DFT results

[ωB97X-D3(BJ)] gas-phase abstraction Ir(MeCp)(chd) + O → Ir(cyclo[C(CH2)CHCHCHCH])(chd) + OH, chd: 1,3-cyclohexadiene: partial atomic charge (Hirshfeld) on Ir in product 1 = 0.16 e, length of the newly formed O–H bond in the second product = 0.98 Å, MBO of the newly formed O–H bond in product 2 = 0.99, Hirshfeld partial charge q(O) in the second product = -0.17 e
[ωB97X-D3(BJ)] gas-phase abstraction reaction of IrH(CO)4 with OH to give Ir(CO)4 and H2O: partial atomic charge (Hirshfeld) on Ir in product 1 = -0.04 e, length of the newly formed O–H bond in the second product = 0.96 Å, MBO of the newly formed O–H bond in product 2 = 1.00, Hirshfeld partial charge q(O) in the second product = -0.33 e
[ωB97X-D3(BJ)] the gas-phase abstraction Ir(EtCp)(cod) + CH3 → Ir(cyclo[C(CH2CH2)CHCHCHCH])(cod) + CH4, cod: 1,5-cyclooctadiene: partial atomic charge (Hirshfeld) on Ir in product 1 = 0.19 e, length of the newly formed C–H bond in the second product = 1.10 Å, MBO of the newly formed C–H bond in product 2 = 1.00, Hirshfeld partial charge q(C) in the second product = -0.17 e